Calculated properties

Within r2SCAN, static, by perturbation theory, In2AlN3 in Cmc21 is found to have a static SHG coefficient d for parallel polarizations in the optimal direction of 5.37 pm/V and a powder d_eff in the static limit of 2.79 pm/V.

Within r2SCAN, static, by perturbation theory, cadmium selenide in P6₃mc is found to have a static SHG coefficient d for parallel polarizations in the optimal direction of 37.27 pm/V and a powder d_eff in the static limit of 20.33 pm/V.

AgBHg₂S₄ in Pmn2₁ was studied in r2SCAN, static, by perturbation theory, where its static SHG coefficient d for parallel polarizations in the optimal direction equals 62.84 pm/V and its powder d_eff in the static limit equals 28.81 pm/V.